Calculated properties

| Formula | Space group | System | observed | Theory | Remark | Result |
|---|---|---|---|---|---|---|
| zinc telluride | - | substitutional Cu impurity at the Zn site, μ_tot(q = 0) = 1 μB, μ_tot(q = -1) = 0 μB | ZnTe (F-43m): defect level above the valence band = 148 meV (for Cu, acceptor), defect level above the valence band = 0.15 eV (for Cu, acceptor, Cu on Zn site) | r2SCAN | depends on the cell's size; this method missed its lab check | transition level above valence band (0/-1) 0.20 eV; transition level below conduction band (0/-1) 1.60 eV |
| initially clean buckled-dimer Si(100)-p(2×2) with 13.5 F atoms added per nm² | - | one impact of a neutral 50 eV Ar atom, 30° off-normal incidence, trajectory 1.53 Å from F sitting 1.0 Å above the top and 1.74 Å from F sitting 0.9 Å above the top, 0 K substrate, depths referenced to the uppermost host atom, positive downward, negative above it | - | r2SCAN molecular dynamics | one trajectory, not a mean | depth of the projectile (at 0.8 fs) -4.18 Å; depth of the projectile (at 5 fs) -3.62 Å; depth of the projectile (at 9.2 fs) -3.05 Å; depth of the projectile (at 13.5 fs) -2.50 Å; depth of the projectile (at 17.9 fs) -1.97 Å; depth of the projectile (at 22.3 fs) -1.47 Å |
| Si (Fd-3m) with Mn on 1.56% of the Si sites (7.7×10²⁰ cm⁻³) | - | periodic array of neutral dopants, at the undoped r2SCAN lattice, site symmetry -43m, no spin-orbit coupling | - | r2SCAN | not checked against measurements | shift of the conduction band edge on doping (aligned at the host's cores) 0.054 eV; spectral weight kept by the conduction band edge 88 %; share of the conduction band edge on Mn 11 %; spin splitting of the conduction band edge (minority minus majority) -0.105 eV |
| a-InGaZnO (In:Ga:Zn = 3:1:2) | - | O atom (bonded to 2 In and 1 Ga; 3.34 Å from the defect) at an O vacancy holding one H (charge -1; as H on metal; the missing O was bonded to 1 In and 2 Zn; nearest metals Zn at 1.8 Å, In at 1.9 Å, Zn at 1.9 Å, In at 3.1 Å and Ga at 3.5 Å) | - | r2SCAN | such values missed their lab check; a learned potential made the glass; it may ionize in a larger cell; metals trap two of the electrons, and in HSE06 such forms are almost never as stable as charge +1 | quadrupole coupling C_Q of ¹⁷O 4.55 MHz; field-gradient asymmetry η 0.24 |
| monoclinic hafnium(IV) oxide | - | H–Sn complex (H_i–Sn_Hf), net magnetization 1 μB (q = 0), 0 μB (q = -1), metastable geometry for q = -1 | - | HISS | one charge is never the lowest (negative U); the host also self-traps holes; such values missed their lab check | vertical emission energy if radiative (hole capture at charge -1) 3.41 eV; vertical photoionization energy (hole release from charge 0) 6.01 eV |
| alpha-Al2O3 | R-3c | vanadium (V, which isn't a vacancy) on Al's site, net spin 1 μB at charge +1 and 2 μB at charge 0 | - | HISS | - | mass-weighted displacement ΔQ between the charge states (+1/0) 1.12 amu^½ Å; largest displacement of an atom between the charge states (+1/0) 0.14 Å |
| a-InGaZnO (In:Ga:Zn = 10:1:1) | - | In atom (bonded to 5 O; 3.96 Å from the defect) at an O vacancy holding one H (charge +1; as H on metal; the missing O was bonded to 2 In and 1 Ga; nearest metals Ga at 2.0 Å, In at 2.3 Å, In at 2.7 Å, Zn at 3.7 Å and Ga at 3.8 Å) | - | r2SCAN | such values missed their lab check, which had only other elements; a learned potential made the glass; the sign means little, as η is near 1 | quadrupole coupling C_Q of ¹¹⁵In 197 MHz; field-gradient asymmetry η 0.98 |
| amorphous Ga-Zn oxide (Ga:Zn = 1:1) | - | O atom (neighbours Ga at 1.83 Å (which has 4 O), Ga at 1.83 Å (4 O), Zn at 1.95 Å (4 O)), defect-free, quenched sample 5 | - | r2SCAN ΔSCF | not checked against measurements; a learned potential made the glass | core-level O 1s binding-energy shift (relative to its element's mean in the defect-free film) 0.22 eV |